DFT results

* Al₂ScSi(100) (I-4m2), slab thickness = 3.9 Å: r²SCAN work function 3.96 eV
* NiSe(0001) (P6₃/m), slab thickness = 7.5 Å: GGA-PBEsol work function 4.66 eV
* Rh₂Sr(10-10) (P6₃/mmc), slab thickness = 9.3 Å: r²SCAN work function 2.52 eV
* Ni₃Pt₄W₂, (100)-oriented film, ~8 Å thick, indexed on the ordered crystal's axes, outermost Ni replaced by Co: HSE06 (remark: doubtful: the result may owe much to the strain of another method's geometry) work function 4.29 eV
* BaRhPtIn2 (P4/nmm), (100) surface, 7.0 Å film: HISS+SOC work function 3.59 eV
* Zn₄Sc₂YMg(10-10) (R-3m), slab thickness = 6.8 Å: GGA-PBEsol work function 3.50 eV
* V₃SiC(110) (Cmcm), slab thickness = 8.6 Å: HISS work function 3.43 eV
* Cr₃Mo₄(100) (I4/mmm), slab thickness = 6.0 Å: LDA work function 4.27 eV
* ZnPd₂Sc₃, (110)-oriented film, roughly 9 Å in thickness, outermost Pd sites occupied by Ni: GGA-PBEsol work function 3.56 eV
* AlAuTa₂(110) (P4mm), slab thickness = 6.0 Å: r²SCAN work function 4.57 eV
* Pt2PdSi4 (R-3m), (11-20) surface, 9.6 Å film: HISS work function 4.89 eV
* CuIr₄RuW₂(11-20) (P3m1), slab thickness = 4.1 Å: HSE06 work function 4.62 eV